Simulation summary

Task: estimate the DFT (r2SCAN) result for the (110) surface of BaSr3Ti4O12 [I4mm] (ending in half a plane of O over BaSrTi2O2, from the bulk band edges).
Answer: CBM depth below vacuum 3.9 eV

Task: estimate the hybrid DFT (HSE06) result for a nearest-neighbor F_S–V_S pair in 2H-molybdenum disulphide [P6_3/mmc] (remark: shallow levels aren't counted).
Answer: most negative stable charge state -1 e